r2SCAN on HSE06 geometries predicts that a pair made of Sc on the Hf site and Si on the Hf site in ferroelectric orthorhombic hafnium dioxide (charge 0, spin 1/2, about C1 symmetry, nucleus: O with 3 Hf at 2.01 to 2.22 Å, 2.77 Å from the atom with the most spin) (remark: a lower, rearranged state exists; the electron may be partly the host's own; in a test radical the isotropic part was over 25% off the all-electron value) has an isotropic hyperfine parameter a for ¹⁷O of -8.75 MHz and an anisotropic part b of the ¹⁷O hyperfine interaction (A∥ = a_iso + 2b) of -6.94 MHz.